Calculated properties

At the PBE0-D3(BJ)//ωB97X-D3(BJ) level, the gas-phase dissociative ionization e⁻ + AlMe3(AsH3) → AlMe3 + AsH3⁺ + 2 e⁻ (remark: not checked against measurements) shows a thermodynamic threshold energy at 0 K of 10.08 eV. According to HSE06 + Boltzmann transport with a constant relaxation time, YSi2 (space group P6/mmm) (r2SCAN structure) (remark: the same calculation in r2SCAN missed its lab check on Hall coefficients for a constant mean free path; the lattice has imaginary phonons at 295 K in one or more functionals; the mean Hall coefficient's sign depends on the scattering that is assumed) has an ordinary low-field Hall coefficient RH for B ∥ a at 295 K (negative for electrons) of -0.586 ×10⁻¹⁰ m³/C, a RH (ordinary, B → 0, B ∥ c, T = 295 K, negative if electron-like) of 0.566 ×10⁻¹⁰ m³/C and an ordinary Hall coefficient R0 in the weak-field limit at 295 K, averaged over directions (negative for electron-like carriers) of -0.202 ×10⁻¹⁰ m³/C. According to HSE06-D3(BJ)//r2SCAN+rVV10, the etch step CH3Cl(g) → CH3 (on 1 O) + Cl (on 1 Hf) (CH3Cl breaking its C-Cl bond) on a-HfO2 surface, no adsorbates (1.19 nm^2 surface supercell) (remark: not checked against measurements; one patch of a glass that a learned potential made) has an activation energy Ea, referenced to the adsorbed state of 1.50 eV, a ΔETS (relative to the separated reactants) of 0.43 eV and an activation energy of the reverse reaction of 2.29 eV. According to r²SCAN, an In atom (bonded to 5 O; to 6 O without the defect; 2.20 Å from the defect) at an O vacancy (charge +2; the missing O was bonded to 1 In, 2 Ga and 1 Zn; nearest metals In at 2.2 Å, Ga at 2.2 Å, Ga at 2.4 Å, Zn at 3.1 Å and Ga at 3.2 Å) in amorphous 4:2:3 indium-gallium-zinc oxide (remark: such values missed their lab check, which had only other elements; a learned potential made the glass; the structure isn't a minimum in HSE06) has a nuclear quadrupole interaction constant C_Q(¹¹⁵In) of 234 MHz and a quadrupole asymmetry parameter η of 0.19. At the HSE06-D3(BJ)//r2SCAN+rVV10 level, the reaction OH* + toluidine → C7H8N* + H2O (toluidine = p-toluidine) on SiOCH model surface of methylated a-SiO2 (2.8 Si-CH3/nm², 1.4 OH/nm²) (simulation cell cross-section 1.45 nm²) (remark: r2SCAN+rVV10 missed its lab check on barriers; one patch of a glass that a learned potential made; the slab may have a lower form) shows an activation energy Ea referenced to the adsorbed state of 1.99 eV and a saddle-point energy relative to the isolated reactants of 0.84 eV. According to HISS, an O vacancy with added S near the interface of amorphous Al2O3 on amorphous InGaZn4O7 (0.1 Å into the amorphous Al2O3 from interface 1) (remark: one site in one model; not checked against measurements) has an Eb(S) at constant q = +1 (vs. free S atom, Eb > 0 means bound) of 3.45 eV. At the ωB97M-V//PBE0-D3(BJ) level, the gas-phase reaction SnCl2 + HF → SnFCl + HCl (remark: not checked against measurements; the saddle lies below the separated products; the reactants first form a complex; the barrier from the reactants' complex may be much higher) shows an enthalpy of activation at 298 K (one step, relative to separated reactants) of -7.5 kJ mol⁻¹, a one-step Gibbs free energy barrier at 298 K and 1 bar relative to the separated reactants of 32 kJ mol⁻¹, a one-step Gibbs free energy barrier at 500 K and 1 bar relative to the separated reactants of 60 kJ mol⁻¹ and a one-step Gibbs free energy barrier at 700 K and 1 bar relative to the separated reactants of 88 kJ mol⁻¹. According to CCSD(T)//ωB97X-D3(BJ), dissociative electron capture by gaseous SnBrI2 to give SnBrI + I⁻ (remark: not checked against measurements) has a thermodynamic threshold energy at 0 K of -2.07 eV. According to r2SCAN+rVV10, the etch step (*Si)(*SiH)2SiF + HF(g) + HF(g) → (*Si)(*SiH)SiF2 + *SiH2 + HF(g) (HF breaking the Si-Si chain bond, with a second HF as the proton's relay) on Si(110), with one H on each top Si atom (1.25 nm² cell) has a Si-F distance at the transition state (a bond that the reaction forms) of 1.98 Å, a F-H distance at the transition state (a bond that the reaction forms) of 1.11 Å, a Si-H distance at the transition state (a bond that the reaction forms) of 1.73 Å, a F-H distance at the transition state (a bond that the reaction breaks, shorter of two) of 1.18 Å, a F-H distance at the transition state (a bond that the reaction breaks, longer of two) of 1.35 Å and a scissile Si–Si bond length in the transition-state geometry of 2.56 angstrom. According to harmonic transition-state theory on rev-vdW-DF2, the surface reaction Hf(NH3)Cl4_ads → Hf(NH2)Cl4_ads + H_ads on HfN(100), Hf/N termination (remark: this method missed its lab check on barriers; the program warned about an electronic state; a much lower path may exist) has a 200 °C forward rate constant, log10(k/s⁻¹) of -4.1, a 300 °C forward rate constant, log10(k/s⁻¹) of -1.3, a 400 °C forward rate constant, log10(k/s⁻¹) of 0.7 and a log10(k_rev/s⁻¹) at 300 °C, per site at unit coverages of -6.8. At the detailed balance with unit sticking on optB88-vdW//rev-vdW-DF2 level, O2 on the (111) surface of copper (remark: the same calculation in rev-vdW-DF2 missed its lab check on binding energies) shows a base-10 logarithm of the desorption rate constant in s⁻¹ at 200 °C of 5.6, a base-10 logarithm of the desorption rate constant in s⁻¹ at 300 °C of 7.4 and a base-10 logarithm of the desorption rate constant in s⁻¹ at 400 °C of 8.7. According to r²SCAN, Zr2Mg (space group R-3m) (r²SCAN geometry) has a Sharvin conductance per unit area through the (0001) plane of 0.163 ×10¹⁵ S/m², a Sharvin conductance per unit area through the (10-10) plane of 0.441 ×10¹⁵ S/m², a Sharvin conductance per unit area through the (11-20) plane of 0.451 ×10¹⁵ S/m² and a Sharvin conductance per unit area through the (10-11) plane of 0.438 ×10¹⁵ S/m².